Computed values

## rhombohedral Cr2S3 [R-3]
DFT-r2SCAN results
calculated density: 3.86 g/cm³
energy relative to the most stable decomposition products: -53 meV atom⁻¹
E$_{coh}$: 4.20 eV atom⁻¹
measured: density 3.77 g/cm³ (rhombohedral); Cr2S3 (phase not stated): cohesive energy 4.05 eV per atom (heats of formation)

## Ni$_3$GeO$_6$ [R3]
r2SCAN+U results
calculated density: 6.11 g/cm³
energy relative to the most stable decomposition products: 52 meV atom⁻¹